DFT results

DD-RSH-CAM predicts that Sn2Ge2Se3Te in Pm, monoclinic ([010] axis strained uniaxially by +1.5%) has a calculated minimum direct energy gap of 0.923 eV.